First-principles data

crystal & symmetry & functional & result \\
\hline
AuCuPdPt & P4mm, no. 99 & r2SCAN & Au-site V$_{zz}$ 3.87 ×10²¹ V/m²; EFG asymmetry (Au) 0.00 \\
LaRh2IrAl4 & R-3m & r2SCAN & Ir-site V$_{zz}$ -2.91 ×10²¹ V/m²; EFG asymmetry (Ir) 0.00; Ir quadrupolar coupling magnitude 57.4 MHz; position of the highest-frequency peak in the iridium NQR spectrum 28.7 MHz \\
Mg2HgS3 & Fdd2 & r2SCAN & Hg-site V$_{zz}$ 1.50 ×10²¹ V/m²; EFG asymmetry (Hg) 0.44; Hg quadrupolar coupling magnitude 14.0 MHz; position of the highest-frequency peak in the mercury NQR spectrum 7.24 MHz \\
LiPt$_6$V & P4/mmm, no. 123 & r2SCAN & V-site V$_{zz}$ 0.24 ×10²¹ V/m²; V quadrupolar coupling magnitude 0.306 MHz; position of the highest-frequency peak in the vanadium NQR spectrum 0.066 MHz \\
YRhPtSi2 & P4/nmm & r2SCAN & Rh-site V$_{zz}$ -0.43 ×10²¹ V/m²; Pt-site V$_{zz}$ 2.05 ×10²¹ V/m²; EFG asymmetry (Pt) 0.00 \\
H$_4$Mg$_2$Os & Cmcm, no. 63 & r2SCAN & Os-site V$_{zz}$ -10.4 ×10²¹ V/m²; EFG asymmetry (Os) 0.61 \\
AuBPd$_3$ & Amm2, no. 38 & r2SCAN & Au-site V$_{zz}$ 5.28 ×10²¹ V/m²; EFG asymmetry (Au) 0.60; Au quadrupolar coupling magnitude 69.8 MHz; position of the highest-frequency peak in the gold NQR spectrum 36.9 MHz \\
F$_7$Fr$_2$Hg$_2$ & C2/m, no. 12 & r2SCAN & Hg-site V$_{zz}$ -22.6 ×10²¹ V/m²; EFG asymmetry (Hg) 0.07; Hg quadrupolar coupling magnitude 211 MHz; position of the highest-frequency peak in the mercury NQR spectrum 106 MHz \\
IrNi$_3$ & Pnma, no. 62 & r2SCAN & Ir-site V$_{zz}$ -2.25 ×10²¹ V/m²; EFG asymmetry (Ir) 0.34; Ir quadrupolar coupling magnitude 44.5 MHz; position of the highest-frequency peak in the iridium NQR spectrum 22.7 MHz \\
BaInIr & P2$_1$/c, no. 14 & r2SCAN & Ir-site V$_{zz}$ 24.2 ×10²¹ V/m²; EFG asymmetry (Ir) 0.61 \\
Ta3Mo2Ir & Cmmm & r2SCAN & Ir-site V$_{zz}$ 26.7 ×10²¹ V/m²; EFG asymmetry (Ir) 0.09 \\
IrNi$_2$Sr$_2$ & C2/c, no. 15 & r2SCAN & Ir-site V$_{zz}$ -8.09 ×10²¹ V/m²; EFG asymmetry (Ir) 0.41; Ir quadrupolar coupling magnitude 160 MHz; position of the highest-frequency peak in the iridium NQR spectrum 82.0 MHz \\
ordered Zr$_{0.5}$Ti$_{0.5}$Au$_2$ & P4/mmm, no. 123 & r2SCAN & Zr-site V$_{zz}$ 0.24 ×10²¹ V/m²; Zr quadrupolar coupling magnitude 1.01 MHz \\
BaCa$_2$PtSr & P4/mmm, no. 123 & r2SCAN & Ba-site V$_{zz}$ -0.96 ×10²¹ V/m²; Ba quadrupolar coupling magnitude 5.48 MHz; position of the highest-frequency peak in the barium NQR spectrum 2.74 MHz; Sr-site V$_{zz}$ -10.3 ×10²¹ V/m² \\
CrPt$_2$Rh & P4/mmm, no. 123 & r2SCAN & Pt-site V$_{zz}$ -4.50 ×10²¹ V/m²; EFG asymmetry (Pt) 0.08 \\
BiCa$_8$Pt$_2$ & C2/m, no. 12 & r2SCAN & Pt-site V$_{zz}$ -7.65 ×10²¹ V/m²; EFG asymmetry (Pt) 0.69 \\
Au$_2$La$_5$Pt$_2$ & Cmce, no. 64 & r2SCAN & Pt-site V$_{zz}$ 14.9 ×10²¹ V/m²; EFG asymmetry (Pt) 0.14; Au-site V$_{zz}$ 15.7 ×10²¹ V/m²; EFG asymmetry (Au) 0.97; Au quadrupolar coupling magnitude 208 MHz; position of the highest-frequency peak in the gold NQR spectrum 119 MHz \\
AuHf$_2$Pt$_2$ & P4/mbm, no. 127 & r2SCAN & Hf-site V$_{zz}$ 21.2 ×10²¹ V/m²; EFG asymmetry (Hf) 0.54; Hf quadrupolar coupling magnitude 1730 MHz; position of the highest-frequency peak in the hafnium NQR spectrum 360 MHz; Pt-site V$_{zz}$ 25.8 ×10²¹ V/m²; EFG asymmetry (Pt) 0.35 \\
La$_2$PtRh$_4$Sb$_3$ & P$\bar{4}$m2, no. 115 & r2SCAN & Pt-site V$_{zz}$ -4.56 ×10²¹ V/m²; EFG asymmetry (Pt) 0.00 \\
AuNiPt$_4$ & P4/mmm, no. 123 & r2SCAN & Au-site V$_{zz}$ -1.44 ×10²¹ V/m²; EFG asymmetry (Au) 0.00 \\
Ir$_2$La$_2$Mg & Immm, no. 71 & r2SCAN & Ir-site V$_{zz}$ -27.6 ×10²¹ V/m²; EFG asymmetry (Ir) 0.78; Ir quadrupolar coupling magnitude 544 MHz; position of the highest-frequency peak in the iridium NQR spectrum 298 MHz \\
IrPtZn$_2$ & P4/mmm, no. 123 & r2SCAN & Ir-site V$_{zz}$ -1.98 ×10²¹ V/m²; EFG asymmetry (Ir) 0.00; Ir quadrupolar coupling magnitude 39.0 MHz; position of the highest-frequency peak in the iridium NQR spectrum 19.5 MHz; Pt-site V$_{zz}$ 7.42 ×10²¹ V/m²; EFG asymmetry (Pt) 0.00 \\
PdPtRhZr & Pmmm, no. 47 & r2SCAN & Pt-site V$_{zz}$ -11.5 ×10²¹ V/m²; EFG asymmetry (Pt) 0.24 \\
Pt$_3$RhSc$_3$ & R$\bar{3}$, no. 148 & r2SCAN & Pt-site V$_{zz}$ 10.7 ×10²¹ V/m²; EFG asymmetry (Pt) 0.27 \\
AuBaBi$_2$Pd & P2$_1$/m, no. 11 & r2SCAN+rVV10 & Au-site V$_{zz}$ 2.42 ×10²¹ V/m²; EFG asymmetry (Au) 0.81; Au quadrupolar coupling magnitude 32.0 MHz; position of the highest-frequency peak in the gold NQR spectrum 17.7 MHz \\
BaInIrMg$_2$ & P4/mmm, no. 123 & r2SCAN & Ba-site V$_{zz}$ -0.27 ×10²¹ V/m²; Ba quadrupolar coupling magnitude 1.54 MHz; position of the highest-frequency peak in the barium NQR spectrum 0.772 MHz \\
AuCuZn$_6$ & P$\bar{1}$, no. 2 & r2SCAN & Au-site V$_{zz}$ 15.7 ×10²¹ V/m²; EFG asymmetry (Au) 0.01 \\
AuKO$_2$Tl$_2$ & Pnnm, no. 58 & r2SCAN+rVV10 & Au-site V$_{zz}$ -47.8 ×10²¹ V/m²; EFG asymmetry (Au) 0.16; Au quadrupolar coupling magnitude 632 MHz; position of the highest-frequency peak in the gold NQR spectrum 317 MHz \\
AuGa$_3$La$_2$ & Fmmm, no. 69 & r2SCAN & Au-site V$_{zz}$ 50.6 ×10²¹ V/m²; EFG asymmetry (Au) 0.02; Au quadrupolar coupling magnitude 670 MHz; position of the highest-frequency peak in the gold NQR spectrum 335 MHz \\
CuLa$_2$ & I4/mmm, no. 139 & r2SCAN & La-site V$_{zz}$ 3.69 ×10²¹ V/m²; EFG asymmetry (La) 0.00; La quadrupolar coupling magnitude 18.4 MHz; position of the highest-frequency peak in the lanthanum NQR spectrum 3.94 MHz; Cu-site V$_{zz}$ -1.29 ×10²¹ V/m²; EFG asymmetry (Cu) 0.00 \\
HfIrRhSn & I$\bar{4}$m2, no. 119 & r2SCAN & Hf-site V$_{zz}$ -8.92 ×10²¹ V/m²; Hf quadrupolar coupling magnitude 727 MHz; position of the highest-frequency peak in the hafnium NQR spectrum 156 MHz \\
GaHfIr$_2$ & I4/mmm, no. 139 & r2SCAN & Ir-site V$_{zz}$ 13.5 ×10²¹ V/m²; EFG asymmetry (Ir) 0.00; Ir quadrupolar coupling magnitude 266 MHz; position of the highest-frequency peak in the iridium NQR spectrum 133 MHz; Hf-site V$_{zz}$ -6.22 ×10²¹ V/m² \\